Computed values

OH-terminated amorphous HfO₂ (6.7 OH nm⁻²), reaction O-H* + HfCl4 → O-HfCl3* + HCl at a full inhibitor layer of methanethiol (bound by MeSH + OH* → CH3S* + H2O; 3.3 per nm²), less one molecule per cell,, 1.19 nm² cell; r2SCAN+rVV10 (remark: not checked against measurements; one patch of a glass that a learned potential made); reaction energy (from the separated reactants to the separated products): -0.46 eV
F-covered TiN(111) with all sites of the next N plane occupied by F, reaction F* + Hf(NMe2)4 → NMe2* + HfF(NMe2)3 (Hf(NMe2)4 = tetrakis(dimethylamido)hafnium), 0.93 nm² cell; r2SCAN+rVV10 (remark: not checked against measurements; the gaseous product is hardly bound there; the product isn't quite the equation's); reaction energy (from the separated reactants to the adsorbed products): 0.72 eV
bare Ru(0001) slab, reaction [C2H5S]* + Ru(tmm)(CO)3 → [C2H5S]Ru(tmm)(CO)2* + CO (Ru(tmm)(CO)3 = tricarbonyl(trimethylenemethane)ruthenium) at a full inhibitor layer of diethyl sulfide (bound by Et2S → C2H5S* + C2H5*; 2.5 per nm²), 1.57 nm² cell; rev-vdW-DF2//r2SCAN+rVV10 (remark: not checked against measurements); reaction energy (from the separated reactants to the adsorbed products): -0.19 eV
amorphous SiO₂ carrying chemisorbed O-Mo(PhEt)(PhEt·H)* (from Mo(PhEt)2 + O-H*, H added to one PhEt), 4.1 OH per nm², reaction Mo(PhEt)(PhEt·H)* + H2 → MoH(PhEt)(PhEt·H)* + H* (with that H on an atom that held the fragment, and then MoC16H22 leaves to the gas), 1.45 nm² cell; ωB97M-V//r2SCAN+rVV10 (remark: not checked against measurements; one patch of a glass that a learned potential made; the precursor's own reaction is doubtful; the slab has a lower form); reaction energy (from the separated reactants to the adsorbed products): -0.09 eV; reaction energy (from the separated reactants to the separated products): 1.35 eV; desorption energy of the gaseous product: 1.45 eV